When Fe2CoNi4W (P4/mmm) ((2+2) SL) is calculated with PBEsol, the density of electronic states g(E) within roughly 0.4 eV on either side of the Fermi level is 0.898 states/eV per atom, the spin polarization ratio near the Fermi energy is -36.14 % and the max. atomic spin moment ms is 2.661 μB.
We ran MS-B86bl on TiRh4Zn2Al (P4/mmm) and found that its density of electronic states g(E) within roughly 0.4 eV on either side of the Fermi level is 0.230 states/eV per atom.
We ran r2SCAN+D3(BJ) on Hf2ZrSnS7Te (Cm) ((1+1) SL) and found that its density of electronic states g(E) within roughly 0.4 eV on either side of the Fermi level is 0.101 states/eV per atom.
When hcp Au (P63/mmc) is calculated with MS2, the density of electronic states g(E) within roughly 0.4 eV on either side of the Fermi level is 0.298 states/eV per atom.
When HfTiPd2Ni2Al2 (P-4m2) ((1+1) SL) is calculated with PBEsol, the density of electronic states g(E) within roughly 0.4 eV on either side of the Fermi level is 0.665 states/eV per atom.
When Au3InBi2 (I4/mmm) is calculated with PBEsol, the density of electronic states g(E) within roughly 0.4 eV on either side of the Fermi level is 0.487 states/eV per atom.
We ran HSE12s on Pt3PdCoNiSi3Ge3 (Pm) ((1+1) SL) and found that its density of electronic states g(E) within roughly 0.4 eV on either side of the Fermi level is 0.122 states/eV per atom.
When Ti2TaVN2 (P4mm) is calculated with LDA, the density of electronic states g(E) within roughly 0.4 eV on either side of the Fermi level is 0.543 states/eV per atom.
We ran MN15-L on TiAuGeSi (P4/nmm) and found that its density of electronic states g(E) within roughly 0.4 eV on either side of the Fermi level is 0.452 states/eV per atom.
We ran HSE12 on Ba2MgZnN (P4/mmm) and found that its density of electronic states g(E) within roughly 0.4 eV on either side of the Fermi level is 0.537 states/eV per atom.
We ran HSE06 on TiTaRuNi3 (R3m) and found that its density of electronic states g(E) within roughly 0.4 eV on either side of the Fermi level is 0.635 states/eV per atom.
We ran PBEsol on Pt2Co (I4/mmm) and found that its density of electronic states g(E) within roughly 0.4 eV on either side of the Fermi level is 1.081 states/eV per atom, its spin polarization ratio near the Fermi energy is -37.22 %, its max. atomic spin moment ms is 1.949 μB and its orbital moment of the most magnetic element is 0.048 μB.
We ran PBEsol+SOC on TiWSi2O8 (Imm2) (1 + 1 superlattice) and found that its density of electronic states g(E) within roughly 0.4 eV on either side of the Fermi level is 0.338 states/eV per atom, its max. atomic spin moment ms is 0.245 μB and its largest absolute orbital contribution to an atom's magnetic moment is 0.006 μB.
When Hf2GaC (R-3m) is calculated with PBEsol, the density of electronic states g(E) within roughly 0.4 eV on either side of the Fermi level is 0.302 states/eV per atom.
We ran PBEsol on WRe4Al (F-43m) and found that its density of electronic states g(E) within roughly 0.4 eV on either side of the Fermi level is 0.808 states/eV per atom.
We ran PBEsol on ordered Cd0.5Hg0.5O (Pmma) ((1+1) SL) and found that its density of electronic states g(E) within roughly 0.4 eV on either side of the Fermi level is 0.180 states/eV per atom.